compound & space group & case & theory & remark & result & observed \\
\hline
PtPdGa2 & P4/mmm & on the lattice of PtNiGa2 & DFT-PBEsol & without LO-TO splitting & highest-frequency Γ mode without LO–TO splitting 240 cm⁻¹ & - \\
ZrSiO$_4$ & Cmmm, orthorhombic & - & r2SCAN+D3(BJ) & - & ΔH$_f$ -3.12 eV atom⁻¹ & ZrSiO4 (zircon, I41/amd): formation enthalpy -3.5138 eV/atom (298 K) \\